Simulation summary

* TbY₃V₄O₁₆ (space group C222): r²SCAN electron mass (along a) 1.0 m_e, electron mass (along b) 1.4 m_e, electron mass (along c) 1.4 m_e
* AcRhRuO₆ (space group P312): r²SCAN sizes of spin moments (with spin-orbit coupling, Rh) 0.31 μB, sizes of spin moments (with spin-orbit coupling, Ru) 1.38 μB, net spin moment (with spin-orbit coupling) 2.00 μB per formula unit
* ordered RbBa₀.₅Sr₀.₅Br₃ (space group P2₁/c): r²SCAN+rVV10 electron mass (along b) 0.36 m_e, electron mass (at 12° from a) 0.38 m_e, electron mass (at 12° from the normal to the ab plane) 0.39 m_e
* Cm₂SiI₂ (space group P3̄m1): r²SCAN+rVV10 interband ε2 (0.5 eV) 8.0, interband ε2 (0.75 eV) 4.8, interband ε2 (1 eV) 6.0, interband ε2 (1.25 eV) 7.2, interband ε2 (1.5 eV) 5.3, interband ε2 (2 eV) 3.2
* Hf₃Pd₂ZnAl₃ (space group P6̄2m): r²SCAN resistivity times mean free path along worst axis 31.7 ×10⁻¹⁶ Ω m²
* Cr₄ZnGaN₂ (space group P6̄m2): r²SCAN field gradient Vzz (Zn) -6.56 ×10²¹ V/m², field gradient's asymmetry (Zn) 0.37, quadrupole coupling size (Zn) 19.3 MHz, highest NQR line (Zn) 5.65 MHz, field gradient Vzz (Ga) -12.2 ×10²¹ V/m², field gradient's asymmetry (Ga) 0.11
* beta-Cu₃Fe₄V₆O₂₄: r²SCAN+U energy above hull 0.0 meV/atom, density 3.99 g/cm³; vs expt.: Cu3Fe4V6O24 (lyonsite, Pnma): density 4.215 g/cm³ (single crystal, calculated from X-ray cell)
* Y₆In₅Al (space group Cmmm): r²SCAN reflectance (450 nm) 63 %, reflectance (550 nm) 60 %, reflectance (633 nm) 61 %, reflectance (650 nm) 61 %
* La₂Pd₃ZnGe₄ (space group P4̄m2): r²SCAN colour CIELAB (L*) 75, colour CIELAB (a*) -2, colour CIELAB (b*) 3, colour CIELAB (C*) 3
* Ca₂InGa₆ (space group P3̄m1): r²SCAN quadrupole coupling size (In) 51.0 MHz, highest NQR line (In) 8.49 MHz, field gradient Vzz (Ga) -4.13 ×10²¹ V/m², field gradient's asymmetry (Ga) 0.97, quadrupole coupling size (Ga) 17.1 MHz, highest NQR line (Ga) 9.79 MHz
* V₆O₅F₁₉ (space group Cm): r²SCAN+U+rVV10 mean Bader basin volume (V) 6.4 Å³, mean Bader basin volume (O) 13.4 Å³, mean Bader basin volume (F) 13.2 Å³
* C₁₂H₂₄N₂O₆S₂V (space group P1): HSE sizes of the largest moments within atomic spheres (V) 0.71 μB, sizes of the largest moments within atomic spheres (O) 0.11 μB